Computed values

Calculations on Ta at the Σ = 9 (221)[11̄0] symmetric tilt grain boundary in fcc Rh (1.15 at/nm² of solute) with r2SCAN meta-GGA (remark: this method missed its lab check) yield a minimum segregation energy over all sites, relative to the most stable bulk Rh site (negative if bound) of -0.21 eV.